Simulation summary

[DFT (PBEsol)] SrSnHf2O6 in R3: compression modulus = 81 GPa
[PET-MAD-S 1.6 (machine-learned potential)] SbGa3Se4Te2 in Cm, +1.6% uniaxial strain along [100], other dimensions held: E_strained − E_unstrained = 1.154 meV atom⁻¹, uniaxial stress (+ tensile, − compressive) = 0.728 GPa
[r2SCAN meta-GGA] ordered GaTe0.5S0.5 in P4/mmm: electronic density of states near the Fermi level (within about 0.2 eV) = 0.326 states/eV per atom, mean magnitude of the group velocity on the Fermi surface = 9.318 10⁵ m/s
[DFT (PBEsol)] Ba2Mg4CoPt in Pm: electronic density of states near the Fermi level (within about 0.4 eV) = 0.761 states/eV per atom, spin polarization near the Fermi level = -8.85 %, largest on-site spin moment = 0.448 μ_B, E_rel (reference: Amm2 ordering, 67% unlike pairs) = -0.878 meV atom⁻¹